TiWC2 [P63/mmc] was studied in DFT-r2SCAN, where its rigidity modulus equals 233 GPa and its elastic modulus equals 566 GPa.
Within DFT-r2SCAN, MgScHf2N4 [I-4m2] is found to have a rigidity modulus of 180 GPa and an elastic modulus of 428 GPa.
Within DFT-r2SCAN, silver(III) fluoride (AgF3) [P6122] is found to have a rigidity modulus of 14 GPa and an elastic modulus of 38 GPa.
Within DFT-r2SCAN, La2GdHfO5N [Cmc21] is found to have a rigidity modulus of 52 GPa and an elastic modulus of 139 GPa.